Computed values

r2SCAN+rVV10 and r2SCAN predicts that 2H-MoSe2 (No. 194) has a Frohlich constant for electrons of 0.025, a polaron binding energy E_pol (electron) of 0.93 meV, a polaron effective mass m*_p (electron) of 0.64 m_e, a hole–LO-phonon Fröhlich coupling α_h of 0.031, an E_bind of the hole polaron of 1.1 meV and a polaron mass for holes of 0.97 m_e. HSE06 with spin–orbit coupling gives free carriers (electrons) in LaBi5O9 (No. 8) a Seebeck coefficient S at T = 900 K and doping concentration 1e+18 cm⁻³ of -674 μV K⁻¹, a Seebeck coefficient S at T = 900 K and doping concentration 1e+19 cm⁻³ of -475 μV K⁻¹, a Seebeck coefficient S at T = 900 K and doping concentration 1e+20 cm⁻³ of -278 μV K⁻¹ and a Seebeck coefficient S at T = 900 K and doping concentration 1e+21 cm⁻³ of -100 μV K⁻¹. r2SCAN+U gives Ca2AlWO6 (P21/c) a d_NN(Al–O) of 1.89 Å, a d_NN(W–O) of 1.92 Å and a d_NN(Ca–O) of 2.32 Å. r2SCAN predicts that YAgOTe (No. 129) (at 300 kelvin) has a 50% thermal conductivity accumulation frequency at 100 nm grain size of 138 1/cm and a 90% thermal conductivity accumulation frequency at 100 nm grain size of 416 1/cm. HSE06 with spin–orbit coupling gives BaGaSnH (No. 156) an intrinsic carrier concentration at 600 K of 1.4e+16 cm⁻³ and an intrinsic carrier concentration at 900 K of 3.6e+17 cm⁻³. r2SCAN gives KSb2(PO4)(SO4)2 (No. 2) a ν of the strongest IR band of 997 1/cm, an infrared intensity I_IR of the strongest IR-active phonon of 1922 km/mol, a total IR intensity of 15124 km/mol and an ω_LO,max of 1285 1/cm. PBEsol predicts that Pt6Si5 (No. 11) has a phonon cutoff energy of 59 meV. r2SCAN with spin–orbit coupling gives free carriers (electrons) in LaY7O12 (No. 24) a Seebeck coefficient S at room temperature and doping concentration 1e+18 cm⁻³ of -426 μV K⁻¹, a Seebeck coefficient S at room temperature and doping concentration 1e+19 cm⁻³ of -233 μV K⁻¹, a Seebeck coefficient S at room temperature and doping concentration 1e+20 cm⁻³ of -81 μV K⁻¹ and a Seebeck coefficient S at room temperature and doping concentration 1e+21 cm⁻³ of -6 μV K⁻¹. r2SCAN predicts that delta-Y2S3 (No. 11) (at 300 kelvin) has a Λ_median of heat-carrying phonons of 43 nm, a median group velocity v_g of the heat carriers of 2.7 km/s and a median relaxation time of heat-carrying phonons of 14 ps. r2SCAN gives BaPdRhO6 (No. 149) (at 300 kelvin) a Λ_median of heat-carrying phonons of 13 nm, a median group velocity v_g of the heat carriers of 2.5 km/s and a median relaxation time of heat-carrying phonons of 6.6 ps. r2SCAN gives La2HfN2S2 (No. 139) an electronic dielectric constant of 8.01, a refractive index (RI) of 2.83, a linear birefringence of 0.079, a reflectivity below the band gap of 0.228, an electronic contribution to the polarizability of 22.2 Å³ per formula unit and an ω_LO,max of 663 1/cm. r2SCAN with spin–orbit coupling predicts that free carriers (electrons) in CuInP2Se6 (No. 163) (remark: The undoped crystal's own electrons and holes change the coefficient by 10 μV/K or more up to 10¹⁸ per cm³ at 600 K and up to 10¹⁹ at 900 K, and the second set's often at heavier doping and lower temperature too. Those values hang on the gap, and on giving electrons and holes the same relaxation time. r2SCAN usually makes a gap too narrow. HSE06 gives these bands a gap of 1.22 eV) has a maximum power factor divided by relaxation time at room temperature of 4.0 ×10¹⁰ W/(m K² s), a maximum power factor divided by relaxation time at 600 K of 13 ×10¹⁰ W/(m K² s) and a maximum power factor divided by relaxation time at 900 K of 23 ×10¹⁰ W/(m K² s).